DFT-HSE06 predicts that monoclinic LuYTa2O8 (space group P2) (with the lattice vectors of LaYTa2O8) has a calculated band gap E_g of 5.8 eV.
DFT-r2SCAN gives LiClF2 (space group P63/mmc) a formation energy from the elements of -1.8 eV atom⁻¹.
DFT-PBEsol gives tetragonal ordered InAs0.8Sb0.2 (space group I-4m2) a polycrystalline shear modulus in the Voigt-Reuss-Hill approximation of 24.63 GPa, a Hill-averaged Young's modulus of 63.90 GPa, an elastic stiffness coefficient c11 of 90.72 GPa, an elastic stiffness coefficient c12 of 25.84 GPa, an elastic stiffness coefficient c13 of 41.67 GPa and an elastic stiffness coefficient c33 of 73.05 GPa.
DFT-HSE06 gives trigonal LiMn3S4F2 (space group P-3m1) (-2% [11-20] uniaxial strain) a DOS within ~0.2 eV of E_F of 0.119 states/eV per atom, a spin polarization near E_F of 100 % and a maximum atom-resolved spin moment of 4.265 μB.
GFN1-xTB (tight binding) predicts that tetragonal B7NP6 (space group I-4m2) has a directionally averaged hole effective mass (harmonic mean) of 0.302 m_0.
SevenNet-l3i5 (machine-learned potential) predicts that monoclinic PtAu3 (space group C2/m) ((001) biaxial strain, ε_∥ = +2.4%, ε_⊥ = 0) has a lowest Γ-point phonon frequency excluding acoustic modes (imaginary reported as negative) of 36.18 1/cm.
rVV10 gives monoclinic ScInSb2Se2Te4 (space group Pm) a V/N of 31 Å^3/atom.
HSE06+D3(BJ) gives AlTe (space group R3m) (at 2 GPa) a calculated minimum vertical band gap of 2.481 eV.
HSE12 gives tetragonal ordered Sr2Sb0.5As0.5 (space group P4/mmm) a calculated band gap E_g of 0.0 eV.
DD-RSH-CAM gives orthorhombic Bi4Se3O4 (space group Amm2) ((010) biaxial strain, ε_∥ = -3.6%, ε_⊥ = 0) a calculated band gap E_g of 1.3 eV.
MGGAC predicts that AgCu3O2 (space group P2) has an electron band mass of 1.71 m_0.
DFT (LDA) gives orthorhombic InAl2NP2 (space group Imm2) ((001) biaxial strain, ε = -1.5%) a strain energy per atom of 3.448 meV/atom and a direction-averaged in-plane stress σ_ip (positive for tension) of -2.044 GPa.
DFT-r2SCAN predicts that tetragonal InGa2P2As (space group I-4m2) ((001) biaxial strain, ε = +2.4%) has a cell parameter a of 4.100 Å, a c-axis lattice parameter of 16.70 Å, a density of 4.627 g/cc, a mean NN distance of 2.447 Å, a shortest As nearest-neighbour distance of 2.474 Å and a maximum first-shell bond length around arsenic of 2.474 Å.
DFT-PBEsol predicts that orthorhombic GdScO3 (space group Pnma) (-2% [001] uniaxial strain) has a calculated band gap E_g of 3.3 eV.
DFT-PBEsol predicts that In4NPAs2 (space group P3m1) (+3% biaxial strain in the (10-10) plane) has a V/N of 25 Å^3/atom.
DFT (LDA) predicts that trigonal TiSn2S6 (space group P-31m) has a lowest Γ-point phonon frequency excluding acoustic modes (imaginary reported as negative) of -55.47 1/cm.
DFT-r2SCAN gives Cs2Li3H5 (space group C2/m) a lowest Γ-point phonon frequency excluding acoustic modes (imaginary reported as negative) of -113.2 1/cm, a mean high-frequency relative permittivity of 3.191 and a long-wavelength refractive index n_∞ averaged over polarisation directions of 1.786.
DFT-PBEsol predicts that orthorhombic ordered Ba0.5Sr0.5PbO3 (space group Imm2) has a lowest Γ-point phonon frequency excluding acoustic modes (imaginary reported as negative) of -74.50 1/cm.
DFT-HSE06 gives rhombohedral Ba3NiO4 (space group R-3c) a formation energy from the elements of -2.3 eV atom⁻¹.
DFT-PBEsol gives trigonal SrLaCu2P2 (space group P-3m1) (with the lattice vectors of SrLaPt2P2) an out-of-plane (c-axis) ρλ product of 171.9 10⁻¹⁶ Ω m².
DFT-HSE06 predicts that hexagonal Hf2GaP (space group P63/mmc) has a V/N of 19 Å^3/atom.
PET-MAD-S 1.6 (machine-learned potential) predicts that monoclinic CsLiZrBr4Cl2 (space group C2) has a bulk modulus B_0 of 12 GPa.
DFT-HSE06 predicts that RbSnH (space group P21/m) (on the lattice of KSnH) has a calculated minimum vertical band gap of 1.120 eV.
GW (G0W0@HSE06) gives SnSi7 (space group Cm) (-1.6% biaxial strain in the (001) plane) a calculated minimum vertical band gap of 1.173 eV.
optB88-vdW gives rhombohedral Li5NCl2 (space group R-3m) a V/N of 14 Å^3/atom.
DFT-PBEsol predicts that trigonal ZrTa5C6 (space group P-3m1) has a bulk modulus B_0 of 325 GPa.
DFT-PBEsol predicts that trigonal Ga2AlAsBi2 (space group P3m1) (remark: metallic, and in good metals electrons carry most of the heat; the lattice part leaves out scattering by electrons, so may be too high) has a lowest Γ-point phonon frequency excluding acoustic modes (imaginary reported as negative) of 28.38 1/cm, a lattice thermal conductivity at 300 K, averaged over x, y and z of 6.198 W m⁻¹ K⁻¹, a κ_L perpendicular to c at 300 K of 6.628 W m⁻¹ K⁻¹, a c-axis lattice thermal conductivity at 300 K of 5.340 W m⁻¹ K⁻¹ and a mean κ_lat of the monoisotopic crystal at T = 300 K of 6.226 W m⁻¹ K⁻¹.
DFT (LDA) predicts that trigonal Ag3CeBi2 (space group P-3m1) has a calculated band gap E_g of 0.0 eV.
DFT-r2SCAN predicts that monoclinic ordered Cs3AuI0.5Br1.5 (space group C2) has a V/N of 50 Å^3/atom.
DFT-HSE06 predicts that rhombohedral ordered In1.5Ga0.5Ge2O7 (space group R-3m) has a V/N of 10 Å^3/atom.
DFT (LDA) gives orthorhombic V6Mo3MnCr2 (space group Cmmm) (-1.2% [010] uniaxial strain) a DOS within ~0.4 eV of E_F of 0.783 states/eV per atom.
DFT-PBEsol predicts that Li2GeN2 (space group I4/mmm) has an electron band mass of 0.42 m_0.